## Zr2VCr (space group R-3m, no. 166)
MACE-MPA-0 (machine-learned potential) results
atomic volume: 18.0 Å³/atom

## Fr2CuAgTiTe4 (space group C222, no. 21)
r2SCAN+D3(BJ) results
average electronic part of the relative permittivity: 6.345
isotropically averaged refractive index n(λ → ∞): 2.519

## NbPdGa (space group P-6m2, no. 187)
r2SCAN meta-GGA results
ρab (phonon-limited, 300 K): 123.7 μΩ cm
phonon contribution to the c-axis resistivity at 300 K: 62.77 μΩ cm
dimensionless electron–phonon coupling λel-ph: 0.637
electron mean free path at 300 K: 2.248 nm

## NbMn4Al (space group F-43m, no. 216)
WC results
density of electronic states g(E) within roughly 0.2 eV on either side of the Fermi level: 1.233 states/eV per atom
spin polarization P close to the Fermi level: 52.11 %
highest spin moment of any atom: 1.258 μ_B

## RbHgBiBr3Cl3 (space group P1, no. 1)
PBEsol+D3(BJ) results
conduction-band effective mass: 0.89 m_0

## Hf2Ti4CN5 (space group P3m1, no. 156)
DFT (PBEsol) results
atomic volume: 10.1 Å³/atom

## MnAu5 (space group Cmmm)
PBEsol+SOC results
magnetic moment per atom: 0.72 μ_B/atom

## Y4SiGeS2 (space group I-4m2, no. 119)
DFT (PBEsol) results
lowest zone-centre optic mode frequency (negative when imaginary): 98.21 1/cm
ρab (phonon-limited, 300 K): 33.55 μΩ cm
phonon contribution to the c-axis resistivity at 300 K: 33.40 μΩ cm
dimensionless electron–phonon coupling λel-ph: 0.156
electron mean free path at 300 K: 13.59 nm

## LiIn2BiS2 (space group I-4m2, no. 119)
DFT (PBEsol) results
elastic constant C33: 29.69 GPa
elastic constant C44: 17.11 GPa
ν_VRH: 0.341
polycrystalline longitudinal sound velocity: 3.094 km/s
polycrystalline shear wave velocity: 1.520 km/s
θD from elastic constants: 170.2 K

## Cd3HgSn4S4 (space group Cm), +2% uniaxial strain along [001], other dimensions held
r2SCAN-L results
density of electronic states g(E) within roughly 0.4 eV on either side of the Fermi level: 0.212 states/eV per atom

## PdAuSn4 (space group P4/mmm, no. 123)
SevenNet-l3i5 (machine-learned potential) results
lowest zone-centre optic mode frequency (negative when imaginary): 23.69 1/cm

## MoInZn2 (space group P4/mmm, no. 123)
r2SCAN+SOC results
atomic volume: 17.2 Å³/atom